* trigonal TlPbInBr6 in #163: r2SCAN+rVV10 shortest In–Br distance 2.70 Å, shortest Pb–Br distance 3.03 Å, shortest Tl–Br distance 3.26 Å
* tetragonal Zr2Ti5Co2Pd in #127: r²SCAN shortest Ti–Co distance 2.40 Å, shortest Ti–Pd distance 2.73 Å, shortest Zr–Co distance 2.86 Å
* tetragonal Sr2Pd4In3Bi in #115: r²SCAN shortest Pd–In distance 2.65 Å, shortest Pd–Bi distance 2.77 Å, shortest Sr–Pd distance 3.46 Å
* La3YSe6 in P21/c: r2SCAN+rVV10 shortest Y–Se distance 2.79 Å, shortest La–Se distance 2.92 Å
* AgAu12In6 in P-1: r²SCAN shortest Au–In distance 2.77 Å, NN Au–Au separation 2.83 Å, shortest Ag–Au distance 2.86 Å
* monoclinic RhPd6Ag in #12: r²SCAN NN Pd–Pd separation 2.73 Å, shortest Rh–Pd distance 2.73 Å, shortest Pd–Ag distance 2.78 Å
* orthorhombic SrSmCuSe2S in #63: r²SCAN shortest Cu–S distance 2.42 Å, shortest Cu–Se distance 2.46 Å, shortest Sm–S distance 2.80 Å, shortest Sr–S distance 3.03 Å
* orthorhombic LaIn6Sn in #65: r²SCAN NN In–In separation 2.92 Å, shortest In–Sn distance 3.11 Å, shortest La–In distance 3.32 Å
* triclinic Ac2AuIrO8 in #2: r²SCAN shortest Ir–O distance 1.84 Å, shortest Au–O distance 2.00 Å, shortest Ac–O distance 2.51 Å
* triclinic RbTlCuBr4 in #2: r2SCAN+rVV10 shortest Cu–Br distance 2.34 Å, shortest Tl–Br distance 3.29 Å, shortest Rb–Br distance 3.34 Å
* Ca3Zn4P2 in P-62m: r²SCAN NN Zn–Zn separation 2.62 Å, shortest Zn–P distance 2.74 Å, shortest Ca–P distance 2.93 Å
* orthorhombic C8H3ClN3OS4 in #33: r2SCAN+rVV10 shortest C–Cl distance 1.73 Å
* Cs2TlGa3F12 in R-3m: r²SCAN shortest Ga–F distance 1.82 Å, shortest Tl–F distance 2.75 Å, shortest Cs–F distance 2.97 Å
* tetragonal CaZn2Ga2 in #139: r²SCAN NN Zn–Zn separation 2.44 Å, shortest Zn–Ga distance 2.57 Å, shortest Ca–Zn distance 3.17 Å
* tetragonal ScMn2Al in #99: r²SCAN NN Mn–Mn separation 2.60 Å, shortest Mn–Al distance 2.70 Å, shortest Sc–Mn distance 2.90 Å
* Y2(CN2)NBr in Cmmm: r²SCAN shortest C–N distance 1.23 Å, shortest Y–N distance 2.19 Å, shortest Y–Br distance 3.17 Å